Q: What does r2SCAN give for Pd2Au2Cu (C2/m)?
A: The DOS near E<sub>F</sub> (about ±0.2 eV) is 0.316 states/eV per atom.

Q: What does r2SCAN give for a (11-20) film of Mg4PtPdGe2 (about 9 Å thick, with Zn for the outermost Mg)?
A: The DOS near E<sub>F</sub> (about ±0.2 eV) is 0.239 states/eV per atom.

Q: What does MS-B86bl give for WPt3 (Pmmn)?
A: The DOS near E<sub>F</sub> (about ±0.2 eV) is 0.606 states/eV per atom.

Task: estimate the PBEsol result for the Cr<sub>3</sub>CN (110) surface (No. 63) (film thickness 7.9 Å).
Answer: DOS near E<sub>F</sub> (about ±0.2 eV) 0.990 states/eV per atom

Task: estimate the r2SCAN+SOC result for the Zn<sub>2</sub>InAl<sub>2</sub> (100) surface (No. 139) (film thickness 4.0 Å) (remark: doubtful).
Answer: DOS near E<sub>F</sub> (about ±0.2 eV) 0.558 states/eV per atom

Q: What does optB86b-vdW give for the (110) surface of TiW2Mn (F-43m) (6.5 Å film)?
A: The DOS near E<sub>F</sub> (about ±0.2 eV) is 1.186 states/eV per atom, the spin polarisation of the electronic states near the Fermi level is -1.19 % and the largest local magnetic moment (spin contribution) is 2.039 μB.

Q: What does r2SCAN give for the Si<sub>2</sub>C (100) surface (No. 119) (film thickness 4.9 Å)?
A: The DOS near E<sub>F</sub> (about ±0.2 eV) is 0.278 states/eV per atom.

Q: What does PBEsol give for the (001) surface of HfTi4C2N3 (C2/m) (14.5 Å film)?
A: The DOS near E<sub>F</sub> (about ±0.2 eV) is 0.317 states/eV per atom.